Simulation summary

We ran r²SCAN+D3(BJ) on C9H8BrNO [P-1, no. 2] (at a pressure of 2 GPa) and found that its longest C bond length in the first coordination shell is 1.499 angstrom and its volume change is -10.11 %.

We ran r²SCAN+D3(BJ) on C16H6Cl2N4 [P2_1/c, no. 14] (at a pressure of 1.5 GPa) and found that its longest C bond length in the first coordination shell is 1.489 angstrom and its volume change is -8.518 %.

When Zr2Mo2CN3 [Imm2, no. 44] is calculated with r2SCAN, the longest C bond length in the first coordination shell is 2.345 angstrom.

When C12H12N2Te2 [P-1, no. 2] (at a pressure of 1 GPa) is calculated with HSE06+D3, the longest C bond length in the first coordination shell is 1.490 angstrom and the volume change is -7.995 %.

When monoclinic tetrathiafulvalene (C6H4S4) (at a pressure of 2 GPa) is calculated with r²SCAN+D3(BJ), the longest C bond length in the first coordination shell is 1.349 angstrom and the volume change is -10.28 %.

We ran r2SCAN on Zr6CN4O [C2] (+1.5% biaxial strain in the (001) plane) and found that its longest C bond length in the first coordination shell is 2.299 angstrom and its out-of-plane strain normal to (001) is -1.085 %.

We ran HSE06+D3 on C6H5NO3 [P2_1/m, no. 11] (at a pressure of 4 GPa) and found that its longest C bond length in the first coordination shell is 1.486 angstrom and its volume change is -15.71 %.

When C20H18 [C2, no. 5] (biaxially strained by +1.2% in the (001) plane) is calculated with HSE06+D3, the longest C bond length in the first coordination shell is 1.506 angstrom and the out-of-plane strain normal to (001) is -2.129 %.

When monoclinic benzene (C6H6) (biaxially strained by +1.5% in the (001) plane) is calculated with HSE06+D3, the longest C bond length in the first coordination shell is 1.083 angstrom and the out-of-plane strain normal to (001) is -1.718 %.

We ran HSE06+D3 on C6H7FO3 [P1] and found that its longest C bond length in the first coordination shell is 1.090 angstrom.

We ran rVV10 on C20H12N4NiS8 [P-1, no. 2] (at a pressure of 2 GPa) and found that its longest C bond length in the first coordination shell is 1.501 angstrom and its volume change is -9.441 %.

We ran HSE06+D3 on C4H12Cl2PtS2 [P2_1/c, no. 14] (at a pressure of 1.5 GPa) and found that its longest C bond length in the first coordination shell is 1.089 angstrom and its volume change is -9.558 %.

We ran r²SCAN+D3(BJ) on C6H4BCl3N2Se [C2/m] (at 1.5 GPa) and found that its longest C bond length in the first coordination shell is 1.440 angstrom and its volume change is -8.891 %.

We ran r²SCAN+rVV10 on carbon diselenide (CSe2) [Cmce, no. 64] (at a pressure of 3 GPa) and found that its longest C bond length in the first coordination shell is 1.692 angstrom and its volume change is -18.22 %.

When C14H16Cl2N2O6 [P-1, no. 2] (biaxially strained by +1.2% in the (100) plane) is calculated with r²SCAN+D3(BJ), the longest C bond length in the first coordination shell is 1.515 angstrom.

When W2Si3C5 [Imm2, no. 44] (ε_[010] = -3%, uniaxial) is calculated with r2SCAN, the longest C bond length in the first coordination shell is 2.150 angstrom and the average lateral strain is 0.836 %.

When Y2Cr2C3 [C2/m, no. 12] (biaxially strained by +2% in the (001) plane) is calculated with r2SCAN, the longest C bond length in the first coordination shell is 1.967 angstrom and the out-of-plane strain normal to (001) is -1.666 %.

When C5H10N2O7P2 [P-1, no. 2] is calculated with HSE06+D3, the longest C bond length in the first coordination shell is 1.532 angstrom.

We ran HSE06+D3 on C8H8OSe2 [P-1, no. 2] (at a pressure of 2 GPa) and found that its longest C bond length in the first coordination shell is 1.501 angstrom and its volume change is -11.77 %.

When C6H8N2O2 [P2_1/c, no. 14] (at a pressure of 2 GPa) is calculated with HSE06+D3, the longest C bond length in the first coordination shell is 1.471 angstrom and the volume change is -10.06 %.

We ran HSE06+D3 on C5H4O3 [P2_1/c, no. 14] (at a pressure of 8 GPa) and found that its longest C bond length in the first coordination shell is 1.435 angstrom and its volume change is -23.23 %.

We ran HSE06+D3 on carbon dioxide-III (at a pressure of 6 GPa) and found that its longest C bond length in the first coordination shell is 1.159 angstrom and its volume change is -26.51 %.

We ran r²SCAN+D3(BJ) on C12H16CdN2O8 [C2/m, no. 12] (at a pressure of 3 GPa) and found that its longest C bond length in the first coordination shell is 1.486 angstrom and its volume change is -11.05 %.

When C28H14O6 [P2_1/c, no. 14] (at a pressure of 8 GPa) is calculated with r²SCAN+D3(BJ), the longest C bond length in the first coordination shell is 1.450 angstrom and the volume change is -21.30 %.

When Ti2CN [C2/m, no. 12] (ε_[100] = -1.5%, uniaxial) is calculated with r2SCAN, the longest C bond length in the first coordination shell is 2.140 angstrom and the average lateral strain is 0.315 %.

We ran r2SCAN on AgC2N3 [Pnma] and found that its longest C bond length in the first coordination shell is 1.287 angstrom.

We ran r²SCAN+D3(BJ) on C13H9NSe [P212121] (at 2 GPa) and found that its longest C bond length in the first coordination shell is 1.444 angstrom and its volume change is -10.94 %.

When C2H4Sb4 [P2_1/c, no. 14] (biaxially strained by -1% in the (010) plane) is calculated with r²SCAN+D3(BJ), the longest C bond length in the first coordination shell is 2.284 angstrom and the out-of-plane strain normal to (010) is 0.711 %.

When Cr4Cu2CN [Pmm2, no. 25] (ε_[001] = -1.5%, uniaxial) is calculated with PBEsol, the longest C bond length in the first coordination shell is 1.964 angstrom and the average lateral strain is 0.316 %.

When Si5C [P2/m, no. 10] (biaxially strained by -0.75% in the (001) plane) is calculated with r2SCAN, the longest C bond length in the first coordination shell is 1.630 angstrom.

We ran HSE06+D3 on C6H12 [P2_1/c, no. 14] (at a pressure of 1 GPa) and found that its longest C bond length in the first coordination shell is 1.096 angstrom and its volume change is -7.781 %.